We ran RPBE ΔSCF on r2SCAN+rVV10 geometries on a surface Co atom (bonded to 9 Co, and to C of the adsorbate; level with the adsorbate-free surface's top heavy atom; one of 3 alike) beside the adsorbed product of the step AlMe3 → AlMe2* + Me* on clean Co(0001) (coverage 1.19 per nm²) (remark: its lab check passed, but had no case like this; the product may have lower forms; about the mean of a spin-split line) and found that its binding energy offset of the cobalt 2p3/2 photoemission peak from the substrate's own peak is -0.15 eV.